Calculated properties

With r²SCAN+rVV10, we obtain for Al-doped anatase TiO2 with 4 Al substituting for Ti and 2 oxygen vacancies per 16 formula units (lowest arrangement found, stress-free) (remark: this method missed its lab check; a lower form of the anatase cell exists; these methods wrongly put other TiO2 phases below rutile) a relative energy (rutile = 0) of 25.0 meV per formula unit.

With HSE06 on r²SCAN geometries, we obtain for an O atom (bonded to 1 In, 1 Ga and 2 Zn; 3.32 Å from the defect) at an O vacancy holding one H (charge -1; as H on metal; the missing O was bonded to 1 In, 1 Ga and 2 Zn; nearest metals In at 1.9 Å, Ga at 1.9 Å, Zn at 2.4 Å, Zn at 2.4 Å and Zn at 3.4 Å) in amorphous indium gallium zinc oxide with an atomic ratio of In:Ga:Zn = 2:1:3 (remark: such values missed their lab check; a learned potential made the glass; it may ionize in a larger cell; metals trap two of the electrons, and in HSE06 such forms are almost never as stable as charge +1) a ¹⁷O NMR quadrupolar coupling parameter C_Q of 2.13 MHz.

Calculations on a selenium-for-oxygen substitution (Se_O) in quartz (silicon dioxide) (P3221, no. 154) (net spin 1 μB at charge +1 and 0 μB at charge 0) with r2SCAN meta-GGA (remark: this method missed its lab check) yield a (+/0) thermodynamic transition level above the valence band edge of 1.31 eV and a (+/0) thermodynamic transition level below the conduction band edge of 5.30 eV.

With r²SCAN+rVV10//rev-vdW-DF2, we obtain for the formation of MoO(NH2)Cl2* and Cl* from MoO(NH2)Cl3* on the Mo/N-terminated β-Mo2N(001) slab (remark: this method puts whole depositions too far uphill) a ΔE_rxn (species adsorbed separately) of -0.85 eV.

With PBEsol + Boltzmann transport with a constant mean free path, we obtain for TaRhGe (Pnma, no. 62) (r2SCAN structure, axes b < a < c) (remark: not checked against measurements) a transverse orbital magnetoresistance ratio averaged over three axes for field times mean free path of 100 T nm of 3.2 %, a transverse orbital magnetoresistance ratio averaged over three axes for field times mean free path of 1000 T nm of 120 %, a relative resistivity change from orbital motion in a longitudinal magnetic field, averaged over three axes at Bℓ = 100 T nm of 1.2 % and a relative resistivity change from orbital motion in a longitudinal magnetic field, averaged over three axes at Bℓ = 1000 T nm of 21 %.

Calculations on nucleophilic cleavage of the Ge–H bond in GeH(GeH3)2–H (a cluster model for Ge) by the F⁻ anion in aqueous media (1 further explicit water, etchant at 1 mol/L, direct path with no adduct) with PBE0-D3(BJ)/SMD//B3LYP-D4 (remark: this method missed its lab check; with so few waters the separated reactants lie too high, so the etchant seems too reactive) yield a complexation free energy at 25 °C (reactant complex minus separated reactants) of 25.7 kJ/mol, a Gibbs free energy of activation for Ge–F bond formation, Ge–H bond cleavage and H transfer at 25 °C relative to the separated reactants of 148.8 kJ/mol and a Gibbs free energy change from the separated reactants to the product complex at 25 °C of 42.9 kJ/mol.

With r²SCAN+rVV10, we obtain for anatase TiO2 with 1 Ca for Ti and 1 O vacancy in 16 formula units (lowest arrangement found, stress-free) (remark: this method missed its lab check; the rutile cell can't hold a distortion that may lower it; these methods wrongly put other TiO2 phases below rutile) a relative energy (rutile = 0) of -31.8 meV per formula unit.

Calculations on a zinc–zinc defect pair (Zn_Si–Zn_Si) in Si (silicon) (charge -1, spin 1/2, about C2h symmetry, nucleus: Si with 4 Si at 2.34 to 2.36 Å, 2.34 Å from the atom with the most spin, mean of 4 alike) with HSE06 hybrid DFT (remark: probably depends on the cell's size; the isotropic part lacks core polarization) yield a ²⁹Si HFC A_xx (principal value of smallest magnitude) of -3.28 MHz, a ²⁹Si A-tensor principal component of second-largest magnitude of 3.81 MHz and a ²⁹Si HF tensor principal value A_ii (largest in magnitude) of 4.17 MHz.

Calculations on the gas-phase dissociation Nb(NtBu)Cl⁻ → NbCl + NtBu⁻ with ωB97M-V//ωB97X-D3(BJ) (remark: not checked against measurements; a ground state's spin is unsure) yield an E_diss at 0 K of 6.44 eV.

With r²SCAN on PBEsol geometries, we obtain for randomly distributed N interstitials in W (tungsten) (Im-3m, no. 229) (3.0 per 100 lattice sites) an approx. W share of PDOS(E_F) of 99 % and an approx. N share of PDOS(E_F) of 1 %.

With r2SCAN meta-GGA, we obtain for an O atom (bonded to 4 In; 3.33 Å from the defect) at interstitial H (charge -1; as H on metal; nearest metals In at 1.7 Å, In at 2.0 Å, In at 3.0 Å, In at 3.1 Å and In at 3.1 Å) in amorphous In2O3 (remark: not checked against measurements; a learned potential made the glass; usually not the lowest form at this charge; includes a lasting rearrangement of the glass; without the cell's charged background, about 0.2 eV higher per unit of positive charge; with the core hole its sign may differ) an O 1s binding energy shift without final-state effects, relative to the O average in the defect-free film of -0.11 eV and an initial-state O 1s core-level binding energy shift relative to the same atom in the defect-free structure of 0.09 eV.

With PBE0-D3(BJ)//ωB97X-D3(BJ), we obtain for the gas-phase dissociative electron attachment e⁻ + WHCl → WH + Cl⁻ (remark: not checked against measurements) a thermochemical threshold at 0 K of 0.80 eV.

With rev-vdW-DF2, we obtain for the SiCl2OH* → SiCl2* + OH* step on ruthenium/silicon-terminated CsCl-type RuSi(110) a transition-state O–Si bond length for the bond being broken of 3.09 Å, an abs(ν_imag) at the TS, rigid slab of 18 cm-1, a net Bader charge of the adsorbate at the transition state of -0.56 e and a zero-point energy correction to the forward activation energy of -0.02 eV.

Calculations on the cyclopentadiene/Mo(321) adsorption system with optB88-vdW//rev-vdW-DF2 (remark: the same calculation in rev-vdW-DF2 missed its lab check) yield an E_ad (negative = bound) of -2.48 eV and a formation energy with CH4(g) and H2(g) as reference states of 3.50 eV.

Calculations on H trapped at a vacancy of Al in Ta2AlC (P63/mmc) (H next to 3 Ta, including the vacancy's formation, H taken from H2 gas, removed Al referred to the pure element) with r2SCAN meta-GGA (remark: not checked against measurements) yield a dissolution energy neglecting zero-point vibrations of 2.04 eV and an E_sol (with ZPE) of 2.11 eV.

Calculations on iron at an interstitial site (Fe_i) in diamond (carbon) (charge -1, 1 unpaired electron) with HSE06 hybrid DFT (remark: rough, as its spin state depends on the k-points) yield a Fe–C distance (7th nearest C atom) of 1.82 Å, a Fe–C stretching force constant for the 7th nearest C atom of 17.6 eV/Å², a d(Fe–C) for the 8th–9th nearest C atoms of 2.03 Å and a Fe–C stretching force constant for the 8th to 9th nearest C atoms of 7.8 eV/Å².